Simulation summary

We ran DFT-PBEsol on AgCoNbNi3 (space group R3m, No. 160) and found that its incompressibility is 227 GPa.

When AlN (Fm-3m) is measured, the bulk modulus is 221 GPa (rock-salt, high-pressure phase, zero-pressure value, energy-dispersive XRD). We ran DFT-HSE06 on rock salt aluminum nitride and found that its incompressibility is 281 GPa.

In the lab, WO3 (P21/c) shows a bulk modulus of 27 GPa. We ran PET-OMAD-S (machine-learned potential) on α-tungsten trioxide (space group P4/nmm, No. 129) and found that its incompressibility is 173 GPa.

We ran MACE-MPA-0 (machine-learned potential) on Ag2CoCu6Ni6 (space group Fmm2, No. 42) and found that its incompressibility is 147 GPa.

When Ag2Al15Co3Ni (space group Cm, No. 8) is calculated with EAM (force field) (remark: doubtful: it relaxed to a cell whose proportions differ from the given one's by over 8%), the incompressibility is 98 GPa.

We ran MACE-MPA-0 (machine-learned potential) on AgCu4Hf4Pd3 (space group I4mm, No. 107) and found that its incompressibility is 138 GPa.

When EuCoRuSi2 (space group I-4m2) is calculated with SevenNet-l3i5 (machine-learned potential), the incompressibility is 106 GPa.

We ran DFT-PBEsol on Au8Cr (space group I4/mmm, No. 139) and found that its incompressibility is 168 GPa.

When Ti6TeSe (space group Pm-3) is calculated with PET-OMat-S (machine-learned potential), the incompressibility is 101 GPa.

When MgAg2TiS4 (space group I-4) is calculated with DFT-r2SCAN, the incompressibility is 61 GPa.

When Nb2O8TaV (space group Imm2, No. 44) is calculated with DFT-PBEsol (remark: not the ground state; doubtful), the incompressibility is 220 GPa.

When InPd6Sb (space group P-6m2, No. 187) is calculated with DFT-PBEsol, the incompressibility is 177 GPa.

When O6PbSnTi2 (space group I4mm, No. 107) is calculated with DFT-r2SCAN, the incompressibility is 76 GPa.

We ran DFT-r2SCAN on AuFePd2 (space group P4/mmm, No. 123) (remark: doubtful: it relaxed to a cell whose proportions differ from the given one's by over 8%) and found that its incompressibility is 168 GPa.

When GaLa4Zn3 (space group R-3m, No. 166) is calculated with PET-OMat-S (machine-learned potential), the incompressibility is 45 GPa.

When Cd3Se2Te4Zn3 (space group Cm, No. 8) is calculated with PET-OMat-S (machine-learned potential), the incompressibility is 40 GPa.

When Ta3TiMn8Al4 (space group Pm-3m) is calculated with SevenNet-0 (machine-learned potential), the incompressibility is 205 GPa.

When ordered Sr0.7Ca0.3 (space group C2/m, No. 12) is calculated with DFT-PBEsol, the incompressibility is 14 GPa.

We ran SevenNet-0+D3(BJ) (machine-learned potential) on CdS6Te2Zn7 (space group P3m1, No. 156) and found that its incompressibility is 66 GPa.

When BaCaAg2As2 (space group P-3m1) is calculated with PET-OMAD-S (machine-learned potential), the incompressibility is 52 GPa.

When ordered Hf0.5Ti0.5Ni4 (space group P4/m, No. 83) is calculated with DFT-HSE06, the incompressibility is 195 GPa.

We ran Stillinger-Weber (force field) on HgS3SeTeZn4 (space group Pm, No. 6) and found that its incompressibility is 86 GPa.

We ran Stillinger-Weber (force field) on CdHg3S2SeTe (space group Amm2, No. 38) and found that its incompressibility is 55 GPa.

We ran DFT-PBEsol on Ni2Sn3 (space group P63/mmc, No. 194) and found that its incompressibility is 109 GPa.

We ran PET-MAD-S 1.6 (machine-learned potential) on Ag2CdHgRb2Se4 (space group C222, No. 21) and found that its incompressibility is 25 GPa.

We ran PET-OMat-S (machine-learned potential) on Au4HfSc (space group C2/m, No. 12) and found that its incompressibility is 135 GPa.

We ran DFT-PBEsol on AlO6ScY2 (space group R-3, No. 148) and found that its incompressibility is 155 GPa.

When Au2Pd5Sb (space group I4/mmm, No. 139) is calculated with DFT-PBEsol, the incompressibility is 185 GPa.

We ran MACE-MPA-0+D3(BJ) (machine-learned potential) on BrTeY (space group Pmmn, No. 59) and found that its incompressibility is 23 GPa.

We ran DFT-r2SCAN on Cu4MnZr (space group F-43m, No. 216) and found that its incompressibility is 139 GPa.

We ran DFT-HSE06 on As3Ge2Mg2P (space group C2, No. 5) and found that its incompressibility is 64 GPa.

We ran MACE-MPA-0 (machine-learned potential) on Ag2GaSc4Zn (space group R-3m, No. 166) and found that its incompressibility is 68 GPa.